Simulation summary

Sc2GaY2N5 (I4/mmm, no. 139), under uniaxial strain of +1% in the [100] direction, other dimensions fixed / DFT (PBEsol) / mean distance to the nearest neighbour 2.159 Å / shortest distance from Ga to its first shell of neighbours 2.030 Å / longest distance from Ga to its first shell of neighbours 2.030 Å
Ba2NbTiO6 (P4/mmm, no. 123), [100], [001] shear strain component = +4.5% / DFT (PBEsol) / mean distance to the nearest neighbour 2.169 Å / shortest distance from Ti to its first shell of neighbours 2.008 Å / longest distance from Ti to its first shell of neighbours 2.017 Å